Q: What does r2SCAN give for substitutional phosphorus on the sulfur site (PS) (next to 1 Bi and 2 Sc) in Bi₂ScS₄Cl (space group C2/m, No. 12) (1/12 substitution)?
A: The lattice constant a is 12.46 Å, the b is 3.858 Å, the cell length c is 8.979 Å, the ⟨d⟩ from the doped site to its 3 NNs is 2.745 Å and the lattice volume change on a per-atom basis is -0.058 %.

Task: estimate the PBEsol+D3(BJ) result for substitutional phosphorus on the tellurium site (PTe) (next to 1 Bi and 5 Sb) in a sheet of BiSb₃Se₄Te₂ (1/4 substitution).
Answer: calculated largest eigenvalue gap in the neighborhood of the Fermi level 0.677 eV and calculated E_gap (HOMO-LUMO) 0.000 eV

Q: What does PBEsol give for RhSbO₄ (space group P2₁/c, No. 14)?
A: The m_e* is 0.55 m_0.

Task: estimate the r2SCAN result for AlBi₂ScO₆ (space group P2₁/c, No. 14).
Answer: bulk modulus 182 GPa

Task: estimate the vdW-DF3-opt2 result for a neutral palladium vacancy (VPd) in PdIrMg₄Ge₂ (space group P6̄m2, No. 187) (32 atoms per supercell).
Answer: electronic DOS in a window of about ±0.4 eV centered on the Fermi energy 0.238 states/eV per atom

Q: What does r2SCAN give for ZnCu₂Zr (space group Fm3̄m, No. 225)?
A: The electronic DOS in a window of about ±0.2 eV centered on the Fermi energy is 0.312 states/eV per atom and the mean Fermi velocity ⟨v_F⟩ is 5.940 10⁵ m/s.

Q: What does r2SCAN give for a neutral chromium vacancy (VCr) in Cr₂W₃N₅ (space group P6̄m2, No. 187) (relative to the pure elements, supercell of 40 atoms) (remark: doubtful: the cells may be in different spin or electronic states, so their differences needn't come from the stated change)?
A: The formation enthalpy is -2.05 eV.

Task: estimate the LDA result for Ni₅CuSe₈ (space group F4̄3m, No. 216).
Answer: electronic DOS in a window of about ±0.4 eV centered on the Fermi energy 0.617 states/eV per atom

Q: What does r2SCAN give for the InZn₃Ag₃(0001) surface (space group P6₃/m, No. 176) (11.6 Å slab)?
A: The workfunction is 4.51 eV.

Q: What does PBEsol give for O substituting for B in Ru7B3 (space group P63mc) (1 in 12)?
A: The electronic DOS in a window of about ±0.4 eV centered on the Fermi energy is 0.850 states/eV per atom.

Q: What does r2SCAN give for the (100) surface of TiRuSi (space group Pnma) (9.0 Å film)?
A: The electronic DOS in a window of about ±0.2 eV centered on the Fermi energy is 0.724 states/eV per atom.

Q: What does r²SCAN+D3(BJ)-ATM give for Zn₂BeS₃ (space group Imm2, No. 44)?
A: The hole eff. mass (directional harmonic avg.) is 0.480 m_0.